CaAu3Al7 [R-3c], neutral Al vacancy (9-fold site), 44-atom cell
functional: SG4
density of states within about 0.4 eV of the Fermi level: 0.384 states/eV per atom

CuNi5Te8 [I-4m2], Zn dopant on a Ni site (4-fold site), 1 in 10
functional: BLYP
density of states within about 0.4 eV of the Fermi level: 0.642 states/eV per atom

Ti5WZn2 [I4/mmm]
functional: r²SCAN
density of states within about 0.4 eV of the Fermi level: 1.209 states/eV per atom

Pt2Cu5Zn [Pbam], neutral Zn vacancy, 32-atom cell
functional: r²SCAN
density of states within about 0.4 eV of the Fermi level: 0.314 states/eV per atom

RhIn5 [Pmma]
functional: MS-B86bl
density of states within about 0.4 eV of the Fermi level: 0.353 states/eV per atom

TaFePt14 [P4/mmm], neutral interstitial C atom, 32-atom cell
functional: vdW-DF2
density of states within about 0.4 eV of the Fermi level: 0.915 states/eV per atom
spin polarisation near the Fermi level: -7.58 %
net spin moment of the cell: 8.306 μB
largest spin moment on one atom: 3.040 μB

Ag5ZnSb [P4/mmm], In dopant on a Zn site, 25% In
functional: HSE06
remark: doubtful
density of states within about 0.4 eV of the Fermi level: 0.304 states/eV per atom

Mg3TiRh4 [P4/mmm]
functional: r²SCAN
density of states within about 0.4 eV of the Fermi level: 0.387 states/eV per atom

SrLaAl2O6 [P4/mmm]
functional: TM
density of states within about 0.4 eV of the Fermi level: 0.578 states/eV per atom

Mg2PdBi [P4/mmm], neutral antisite Pd on the Bi sublattice, 32-atom cell
functional: HSE06
density of states within about 0.4 eV of the Fermi level: 0.295 states/eV per atom

HfPt8 [I4/mmm]
functional: PBEsol
density of states within about 0.4 eV of the Fermi level: 0.846 states/eV per atom

Ca2Co2CuO5 [Amm2]
functional: r²SCAN
density of states within about 0.4 eV of the Fermi level: 0.310 states/eV per atom
spin polarisation near the Fermi level: -54.93 %
largest spin moment on one atom: 2.332 μB

Y3Au2Ag3 [P31m]
functional: HSE06
density of states within about 0.4 eV of the Fermi level: 0.511 states/eV per atom

ordered HfS0.4Se1.2Te0.4 [P3m1]
functional: r²SCAN
density of states within about 0.4 eV of the Fermi level: 0.173 states/eV per atom

NbPt [P4/mmm]
functional: BEEF-vdW
density of states within about 0.4 eV of the Fermi level: 0.657 states/eV per atom

δ′-NbN, F dopant on a N site, 25% F
functional: TPSS
density of states within about 0.4 eV of the Fermi level: 0.562 states/eV per atom